First-principles data

r2SCAN+rVV10 predicts that the (11$\bar{2}$0) BaReF$_6$ surface (space group #166) (thickness t = 7.5 Å) has a surface energy of 0.4 J/m2.

vdW-DF-C09 gives the (11$\bar{2}$0) Ba$_2$PI surface (space group #166) (thickness t = 7.0 Å) (remark: doubtful: it includes the strain energy of another functional's geometry) a surface energy of 0.8 J/m2.

DFT (r2SCAN) predicts that the (110) Zr$_2$PdAl surface (space group #123) (thickness t = 6.4 Å) has a surface energy of 1.6 J/m2.

DFT (LDA) predicts that the (10$\bar{1}$0) MgScGa surface (space group #189) (thickness t = 6.0 Å) (remark: doubtful: it includes the strain energy of another functional's geometry) has a surface energy of 1.5 J/m2.

PET-OMAD-S (machine-learned potential) gives the (001) KInS surface (space group #63) (thickness t = 9.0 Å) a surface energy of 0.2 J/m2.

DFT-PBEsol predicts that the (100) Ag$_4$ZnIn$_2$ surface (space group #12) (thickness t = 11.6 Å) has a surface energy of 0.8 J/m2.

DFT-PBEsol gives the (100) ErMn$_2$Si$_2$ surface (space group #139) (thickness t = 3.8 Å) a surface energy of 2.2 J/m2.

r2SCAN+SOC predicts that the (010) Cu$_2$HgSiSeTe$_3$ surface (space group #8) (thickness t = 8.5 Å) (remark: doubtful: it includes the strain energy of another functional's geometry) has a surface energy of 0.4 J/m2.